Computed values

[r²SCAN] amorphous InGaZnO4 (a-InGaZnO4), O atom (bonded to 3 Ga; 3.64 Å from the defect) at interstitial H (charge -1; as a hydroxyl; nearest metals Ga at 2.3 Å, In at 2.8 Å, In at 2.9 Å, In at 3.2 Å and In at 3.3 Å) (remark: not checked against measurements; a learned potential made the glass; it may ionize in a larger cell; metals trap two of the electrons, and in HSE06 such forms are almost never as stable as charge +1; without the cell's charged background, about 0.2 eV higher per unit of positive charge; with the core hole its sign may differ): O 1s BE shift (initial state only) vs. mean O BE of the defect-free film = 0.42 eV, change in the atom's initial-state O 1s binding energy on introducing the defect = -0.03 eV